Simulation summary

Ta5Mn4Fe (P4/mmm, No. 123) by HSE06 hybrid DFT → magnetic moment 0.11 μB/atom
ZrTaCoSi2 (I-4m2) by rSCAN → magnetic moment 0.41 μB/atom
Co2B (dicobalt boride) (I4/mcm, No. 140), biaxially strained by -1.2% in the (001) plane by DFT (PBEsol) → magnetic moment 0.60 μB/atom [expt.: unstrained Co2B (Al2Cu type, I4/mcm): saturation moment per atom = 0.507 μB (bulk magnetic measurements)]
Mn3S2Te (P63mc), on the lattice of Mg3S2Te by DFT (PBEsol) → magnetic moment 2.46 μB/atom
ScCr2AlO6 (R3, No. 146), ε_[0001] = +0.8%, uniaxial by LDA+U → magnetic moment 0.60 μB/atom
GdCdAsO (P4/nmm, No. 129), cell parameters taken from GdZnAsO by LC-ωPBE → magnetic moment 1.75 μB/atom
Cs2RhF6 (P-3m1, No. 164) by PBEsol+SOC → magnetic moment 0.09 μB/atom
MnV2O2F8 (C2/m), at 1 GPa by rev-vdW-DF2 → magnetic moment 0.38 μB/atom
CaMnO2 (P4/mmm, No. 123), parallel spin configuration by optPBE-vdW → magnetic moment 0.85 μB/atom
CsCrSb2S7 (C2, No. 5), parallel spin configuration by PBEsol+U → magnetic moment 0.27 μB/atom
FePdNi (C2/m, No. 12) by DFT (PBEsol) → magnetic moment 1.23 μB/atom
Fr2CuCl5 (P4/mmm), +1.5% biaxial strain in the (001) plane, other dimensions held by r2SCAN meta-GGA (remark: doubtful: the k-mesh, or the interpolation on it, may be too coarse) → magnetic moment 0.16 μB/atom
Ni4Au3 (I4/mmm), spins ferromagnetic by DFT (PBEsol) → magnetic moment 0.29 μB/atom
L12 Fe3Ge, UUD spin structure by r2SCAN meta-GGA → magnetic moment 0.75 μB/atom [expt.: Fe3Ge (cubic L1_2 (ε1), Pm-3m): saturation moment per atom = 1.65 μB (0 K)]
MnPd9Au2 (P4/mmm, No. 123) by revTPSS → magnetic moment 0.46 μB/atom
MnFe7 (Im-3m, No. 229) by DFT (PBEsol) → magnetic moment 1.96 μB/atom